Calculated properties

## PdCoS₂ (P-6m2, hexagonal)
HSE06 hybrid DFT results
electronic density of states near the Fermi level (within about 0.2 eV): 0.485 states/eV per atom
average v_F: 4.256 10⁵ m/s

## Ir₄LaCaAs₄ (P4/mmm, tetragonal), +1.5% (001) biaxial strain
vdW-DF-cx results
electronic density of states near the Fermi level (within about 0.2 eV): 0.542 states/eV per atom

## Ba₄AsS₃ (Pm-3m, cubic), biaxially strained by +3.6% in the (111) plane, cell otherwise fixed
vdW-DF-cx results
electronic density of states near the Fermi level (within about 0.2 eV): 0.575 states/eV per atom

## IrCuC4 (Cmmm)
PBEsol+SOC results
electronic density of states near the Fermi level (within about 0.2 eV): 0.503 states/eV per atom

## Cd₅Ir₂Ba (Immm, orthorhombic), with the lattice vectors of BaIr₂In₅
BEEF-vdW results
electronic density of states near the Fermi level (within about 0.2 eV): 0.428 states/eV per atom

## Ni₂Sn₃ (P-3m1, trigonal)
mBEEF results
electronic density of states near the Fermi level (within about 0.2 eV): 0.515 states/eV per atom

## AlCuNiPt (Pmmm, orthorhombic)
r2SCAN meta-GGA results
electronic density of states near the Fermi level (within about 0.2 eV): 0.264 states/eV per atom
average v_F: 4.880 10⁵ m/s

## Mn2FeNi6 (C2/m)
GGA-PBEsol results
electronic density of states near the Fermi level (within about 0.2 eV): 1.409 states/eV per atom
degree of spin polarisation around E_F: 8.40 %
maximum local spin moment: 2.693 μ_B

## MgMoNbC (P-3m1, trigonal)
r2SCAN meta-GGA results
electronic density of states near the Fermi level (within about 0.2 eV): 0.613 states/eV per atom

## AgCO3 (R-3c)
SCAN results
electronic density of states near the Fermi level (within about 0.2 eV): 0.497 states/eV per atom

## PtSc₆S₂ (P-62m, hexagonal)
GGA-PBEsol results
electronic density of states near the Fermi level (within about 0.2 eV): 1.121 states/eV per atom
modulus of rigidity (Hill average): 40.62 GPa
isotropic Young's modulus in the Voigt–Reuss–Hill (VRH) scheme: 106.3 GPa
elastic modulus C11: 137.0 GPa
elastic modulus C12: 82.69 GPa
elastic modulus C13: 66.24 GPa

## Pb₄Sc₂Y (Immm, orthorhombic)
rev-vdW-DF2 results
electronic density of states near the Fermi level (within about 0.2 eV): 0.582 states/eV per atom

## CuO2F (C2221), -2% biaxial strain in the (001) plane
rev-vdW-DF2 results
electronic density of states near the Fermi level (within about 0.2 eV): 0.188 states/eV per atom
E_strain: 4.010 meV atom⁻¹
average in-plane stress (σ_xx + σ_yy)/2 (tensile > 0): -2.575 GPa

## InMo₄Ti (F-43m, cubic), with the lattice vectors of TiFe₄In
MS-B86bl results
electronic density of states near the Fermi level (within about 0.2 eV): 0.677 states/eV per atom

## Ga₄Ti₂Hf (Immm, orthorhombic)
DFT-LDA results
electronic density of states near the Fermi level (within about 0.2 eV): 0.486 states/eV per atom

## Co₂Fe₃Cr₂ (Cm, monoclinic)
r2SCAN meta-GGA results
remark: doubtful: it relaxed to a cell whose proportions differ from the given one's by over 8%
electronic density of states near the Fermi level (within about 0.2 eV): 0.873 states/eV per atom
degree of spin polarisation around E_F: -1.71 %
maximum local spin moment: 2.796 μ_B